First-principles data

We ran ωB97M-V/SMD//B3LYP-D4 on the fourth transition state in the aqueous cleavage of the Si-N bond of Si(NH2)(OH)2-NH2 (a cluster model of silicon nitride) by water (3 further explicit waters, in pure water, associative path; at this point: Si-N breaks) and found that its Si-N Wiberg bond order (bond to the leaving group) is 0.19, its IAO charge on the central Si atom is 1.85 e and its partial charge on the leaving nitrogen from intrinsic atomic orbital analysis is -0.82 e.
We ran ωB97M-V/SMD//B3LYP-D4 on the first transition state in the aqueous cleavage of the Si-N bond of Si(CH3)(NH2)2-NHSiH3 (a cluster model of SiCN) by acid hydrolysis with H3O⁺ (3 further explicit waters, etchant at 1 mol/L, associative path; at this point: Si-O forms) and found that its Si-N Wiberg bond order (bond to the leaving group) is 0.81, its IAO charge on the central Si atom is 1.67 e, its partial charge on the leaving nitrogen from intrinsic atomic orbital analysis is -1.18 e and its Wiberg bond order (WBO) of the forming silicon–oxygen bond is 0.16.